Calculated properties

When PtMo₃Nb₄ (Pmmm) is calculated with r2SCAN+SOC, the electronic density of states near the Fermi level (within about 0.2 eV) is 0.644 states/eV per atom.
When PdPt₂Cr (P4/mmm) is calculated with DFT-LDA, the electronic density of states near the Fermi level (within about 0.2 eV) is 1.200 states/eV per atom, the mean magnitude of the group velocity on the Fermi surface is 2.899 10⁵ m/s, the spin polarisation near the Fermi level is 59.47 % and the largest single-site spin moment (m_max) is 2.664 μ_B.
When AlCuYCa (F4̄3m) (in the CaYCuGa lattice) is calculated with r2SCAN+rVV10, the electronic density of states near the Fermi level (within about 0.2 eV) is 0.537 states/eV per atom and the mean magnitude of the group velocity on the Fermi surface is 5.235 10⁵ m/s.
We ran DFT (PBEsol) on VTaTi₂C₂ (Cm) and found that its electronic density of states near the Fermi level (within about 0.2 eV) is 0.738 states/eV per atom, its shear modulus (VRH average) is 46.10 GPa, its E_VRH is 127.8 GPa, its directionally averaged bare plasma frequency is 3.477 eV, its direction-averaged resistivity scaling figure of merit (ρ_0λ) is 13.00 10⁻¹⁶ Ω m² and its Poisson's ratio ν_H in the Hill approximation is 0.386.
When Ga₆Ir₂CeLa (Amm2) (under biaxial strain of -1% in the (001) plane) is calculated with PBEsol+SOC, the electronic density of states near the Fermi level (within about 0.2 eV) is 1.209 states/eV per atom.
We ran HSE06 hybrid DFT on CaAl2Si2 (P63/mmc) and found that its electronic density of states near the Fermi level (within about 0.2 eV) is 0.120 states/eV per atom.
We ran HSE12s on Al₃TaTi₂ (Pmmm) and found that its electronic density of states near the Fermi level (within about 0.2 eV) is 0.460 states/eV per atom, its shear modulus (VRH average) is 89.67 GPa, its E_VRH is 220.9 GPa, its Poisson's ratio ν_H in the Hill approximation is 0.232, its polycrystalline longitudinal sound velocity is 6.481 km s⁻¹ and its shear sound speed (polycrystalline) is 3.830 km s⁻¹.
When Al₃CoTa₂ (R3̄m) (at 10 GPa) is calculated with r2SCAN+rVV10, the electronic density of states near the Fermi level (within about 0.2 eV) is 0.711 states/eV per atom.
We ran DFT (PBEsol) on RuTi₂Ta₂ (I4/mmm) and found that its electronic density of states near the Fermi level (within about 0.2 eV) is 1.275 states/eV per atom, its shear modulus (VRH average) is 73.80 GPa, its E_VRH is 195.2 GPa, its elastic modulus C11 is 273.1 GPa, its elastic modulus C12 is 163.8 GPa and its elastic modulus C13 is 142.2 GPa.
We ran HISS on Hf₂NS (P6₃/mmc) and found that its electronic density of states near the Fermi level (within about 0.2 eV) is 0.341 states/eV per atom.
We ran OFR2 on SnGeSi₆ (R3) and found that its electronic density of states near the Fermi level (within about 0.2 eV) is 0.143 states/eV per atom.
When CuZnAs (P63mc) (+0.8% biaxial strain in the (11-20) plane) is calculated with DFT-LDA, the electronic density of states near the Fermi level (within about 0.2 eV) is 0.114 states/eV per atom, the strain energy per atom is 0.771 meV/atom and the direction-averaged in-plane stress σ_ip (positive for tension) is 0.884 GPa.
When Ti₄CN₃ (Pmmm) is calculated with DFT (PBEsol), the electronic density of states near the Fermi level (within about 0.2 eV) is 0.384 states/eV per atom, the shear modulus (VRH average) is 208.1 GPa, the E_VRH is 504.8 GPa, the Poisson's ratio ν_H in the Hill approximation is 0.213, the polycrystalline longitudinal sound velocity is 10.28 km s⁻¹ and the shear sound speed (polycrystalline) is 6.205 km s⁻¹.
We ran r2SCAN meta-GGA on Mo₃Nb₂W (Amm2) and found that its electronic density of states near the Fermi level (within about 0.2 eV) is 0.482 states/eV per atom, its directionally averaged bare plasma frequency is 7.532 eV and its direction-averaged resistivity scaling figure of merit (ρ_0λ) is 7.830 10⁻¹⁶ Ω m².
When RuLaAs₂ (R3̄m) is calculated with HSE06 hybrid DFT, the electronic density of states near the Fermi level (within about 0.2 eV) is 0.401 states/eV per atom and the mean magnitude of the group velocity on the Fermi surface is 5.504 10⁵ m/s.
We ran r2SCAN meta-GGA on GaIn₃Y₄Se₂ (Pm) (+2.4% strain along [010], no Poisson relaxation) and found that its electronic density of states near the Fermi level (within about 0.2 eV) is 0.216 states/eV per atom, its strain energy per atom is 5.949 meV/atom and its σ (uniaxial, tension positive) is 3.061 GPa.
We ran mBEEF on Sn₂GeSi (Cm) and found that its electronic density of states near the Fermi level (within about 0.2 eV) is 0.387 states/eV per atom.
We ran r2SCAN+SOC on CsRbCd2Bi2 (P4mm) and found that its electronic density of states near the Fermi level (within about 0.2 eV) is 0.124 states/eV per atom.
When PbSiGe₆ (I4̄) (under biaxial strain of +1% in the (001) plane) is calculated with r2SCAN+SOC, the electronic density of states near the Fermi level (within about 0.2 eV) is 0.014 states/eV per atom, the strain energy per atom is 1.774 meV/atom and the direction-averaged in-plane stress σ_ip (positive for tension) is 1.151 GPa.
We ran AM05 on NiPt₂W (I4/mmm) (in the WRu₂Ni lattice) and found that its electronic density of states near the Fermi level (within about 0.2 eV) is 0.606 states/eV per atom, its mean magnitude of the group velocity on the Fermi surface is 3.740 10⁵ m/s and its largest single-site spin moment (m_max) is 0.000 μ_B.
We ran r2SCAN meta-GGA on PdNiMg₂ (Fm3̄m) (in the Mg₂NiCu lattice) (remark: doubtful: the cells may be in different spin or electronic states, so their differences needn't come from the stated change) and found that its electronic density of states near the Fermi level (within about 0.2 eV) is 0.442 states/eV per atom, its mean magnitude of the group velocity on the Fermi surface is 6.368 10⁵ m/s, its directionally averaged bare plasma frequency is 6.678 eV and its direction-averaged resistivity scaling figure of merit (ρ_0λ) is 9.302 10⁻¹⁶ Ω m².
When Ti₂Hf (P6̄2m) is calculated with GAM, the electronic density of states near the Fermi level (within about 0.2 eV) is 0.983 states/eV per atom.
We ran HSE06 hybrid DFT on TaRbF₃ (Pm3̄m) (under biaxial strain of -0.75% in the (001) plane) and found that its electronic density of states near the Fermi level (within about 0.2 eV) is 0.895 states/eV per atom, its strain energy per atom is 0.178 meV/atom and its direction-averaged in-plane stress σ_ip (positive for tension) is -0.483 GPa.
When In₃HfN₄ (Pm3̄m) (under biaxial strain of -0.8% in the (110) plane) is calculated with r2SCAN meta-GGA, the electronic density of states near the Fermi level (within about 0.2 eV) is 0.263 states/eV per atom, the strain energy per atom is 1.400 meV/atom and the direction-averaged in-plane stress σ_ip (positive for tension) is -2.208 GPa.
We ran OFR2 on GeSc2STe3 (R3m) (+1% biaxial strain in the (0001) plane) and found that its electronic density of states near the Fermi level (within about 0.2 eV) is 0.263 states/eV per atom.
We ran SCAN on NiZnRuTa (Pmmm) and found that its electronic density of states near the Fermi level (within about 0.2 eV) is 0.570 states/eV per atom and its mean magnitude of the group velocity on the Fermi surface is 3.339 10⁵ m/s.
When D022 vanadium trialuminide (under biaxial strain of +1% in the (110) plane) is calculated with DFT-LDA, the electronic density of states near the Fermi level (within about 0.2 eV) is 0.247 states/eV per atom, the mean magnitude of the group velocity on the Fermi surface is 2.047 10⁵ m/s, the strain energy per atom is 2.943 meV/atom and the direction-averaged in-plane stress σ_ip (positive for tension) is 3.327 GPa.
We ran HSE06 hybrid DFT on Ti₂S₃Te (P3m1) and found that its electronic density of states near the Fermi level (within about 0.2 eV) is 0.259 states/eV per atom.
When FeGe2 (I4/mcm) at ambient pressure is measured, the ordered moment is 1 μB (for Fe, 4.2 K, approximate). When FeGe2 (I4/mcm) (at 3 GPa) is calculated with LAK, the electronic density of states near the Fermi level (within about 0.2 eV) is 0.361 states/eV per atom, the spin polarisation near the Fermi level is -6.69 % and the largest single-site spin moment (m_max) is 2.113 μ_B.
We ran AM05 on hcp titanium and found that its electronic density of states near the Fermi level (within about 0.2 eV) is 1.138 states/eV per atom and its mean magnitude of the group velocity on the Fermi surface is 2.673 10⁵ m/s.
We ran DFT-LDA on CuAuAl₄ (I422) (remark: doubtful) and found that its electronic density of states near the Fermi level (within about 0.2 eV) is 0.361 states/eV per atom.
We ran DFT (PBEsol) on Al₃PtNb₂ (Cmmm) (under biaxial strain of +2% in the (001) plane) and found that its electronic density of states near the Fermi level (within about 0.2 eV) is 0.420 states/eV per atom, its strain energy per atom is 9.675 meV/atom and its direction-averaged in-plane stress σ_ip (positive for tension) is 4.350 GPa.